LDA predicts that Sr substituting for Ca in a sheet of CaHI (12.5% Sr) has a conduction band minimum below the vacuum level of 2.9 eV.

PBEsol gives Mn4VFeAl2 in P4/mmm, tetragonal (remark: doubtful) an atomic volume of 12 Å³/atom.

PBEsol+DMFT predicts that a substitutional As impurity at the N site in NiCN2 (nickel carbodiimide) in Cmcm, orthorhombic (sublattice concentration 1/16) has a largest long-lived d-shell local moment in the paramagnetic state of 1.729 μ_B and a largest instantaneous d-electron local moment of 1.813 μ_B.

PBEsol gives a neutral Pd vacancy defect (site 2 of 2) in Pd2F5 in P-1, triclinic (28-atom simulation cell, F-rich chemical potentials) a defect formation energy of -3.3 eV.

r2SCAN predicts that Ta5RhPt4(101) in P4/mmm, tetragonal (11.1 Å thick layer) has a γ_surf of 2.9 J m-2.

N12 gives Hg3Zn2Te5 in R3m, rhombohedral (remark: doubtful: it includes the strain energy of another functional's geometry) an enthalpy of formation of -0.2 eV per atom.

SG4 predicts that the (110) surface of MgLa2 in P4/mmm (7.9 Å film) has a theoretical band gap Eg of 0.0 eV.

OFR2 gives a neutral Ta-on-Co antisite (next to 8 Co, 1 Nb and 3 Ta) in Ta3NbCo12 in P-6m2 (48-atom cell, from the pure elements) (remark: doubtful: it includes the strain energy of another functional's geometry) a defect formation energy of 1.2 eV.

r2SCAN predicts that a (100) film of YPd2Ga (about 7 Å thick, with Si for the outermost Ga) (remark: doubtful: the average over energy may be far from the value at the Fermi level itself, and can even change the other way) has a density of states within about 0.2 eV of the Fermi energy of 0.640 states/eV per atom.

LDA predicts that a sheet of ZrTaSn2Se8 in P2/m (2 layers) (remark: doubtful: the cells may differ in a second way, such as a distortion that only some of them made, so their differences needn't come from the stated change) has a density of states within about 0.2 eV of the Fermi energy of 0.183 states/eV per atom.

LDA predicts that a substitutional N impurity at the Se site (site 3 of 3) in a sheet of In8Te2Se3S3 (sublattice concentration 1/6) (remark: doubtful) has an ionization potential of 5.5 eV.

PBEsol gives a neutral Cu vacancy defect (16-fold site) in Cu5Sn in F-43m, cubic (24-atom supercell) a density of states within about 0.4 eV of the Fermi energy of 0.404 states/eV per atom.

r2SCAN0 gives In5GaAl3As9 in P1, triclinic (closely spaced impurity pair) (remark: doubtful: it includes the strain energy of another functional's geometry) an E(pair) − E(isolated defects) of -0.004 eV.

HSE06 gives alpha-PbCl2-type manganese(II) fluoride(001) (10.3 Å thick layer) (remark: not the ground state) a conduction band minimum below the vacuum level of 3.1 eV.

HISS gives Zr2Fe3Si(10-10) in P6_3/mmc, hexagonal (12.8 Å thick layer) a theoretical band gap Eg of 0.0 eV.

PBEsol predicts that K2RbAuBr2 in Imm2, orthorhombic has a Debye characteristic temperature from elastic data of 131.8 K.

PBEsol gives Ru2GeSi(110) in Fm-3m, cubic (4.2 Å thick layer) a γ_surf of 1.9 J m-2.

r2SCAN predicts that Rb2MgCl2Br2(100) in I4/mmm, tetragonal (12.5 Å thick layer) has a conduction band minimum below the vacuum level of 1.5 eV.

PBEsol predicts that MgSi2O5 in Cmcm, orthorhombic has a lowest zone-center optical phonon frequency (negative if imaginary) of 156.7 cm-1.

HSE06+D3(BJ) gives a neutral S-on-Sn antisite (site 1 of 2) in TiSn2PtS8 in P2/m (24-atom cell) a density of states within about 0.4 eV of the Fermi energy of 0.107 states/eV per atom.

PBEsol predicts that a substitutional Ti impurity at the Ir site in IrGe4 in P3_121, trigonal (sublattice concentration 1/6) has a density of states within about 0.4 eV of the Fermi energy of 0.365 states/eV per atom.

HSEsol predicts that Fe3PtNi2(110) in P4/mmm, tetragonal (3.6 Å thick layer) has a vacuum work function of 4.6 eV.

rev-vdW-DF2 predicts that VPdS2 in P-6m2, hexagonal has a density of states within about 0.4 eV of the Fermi energy of 0.629 states/eV per atom.

r2SCAN predicts that InSbTe2 in R3m has a lowest zone-center optical phonon frequency (negative if imaginary) of 53.73 cm-1.